We ran ωB97X-D3(BJ) on the reactant complex of the gas-phase reaction Mo(MeCp)(CO)(NO) + B(OH)(OSiH3)2 → MoH(OB(OSiH3)2)(MeCp)(CO)(NO) (singlet; second reactant: a molecular model of boron's hydroxyl; surface modeled: silica) and found that its Mayer bond order of the extra carbon–silicon bond connecting the two reactant fragments is 0.13 and its net Hirshfeld charge on the first reactant moiety is 0.19 e.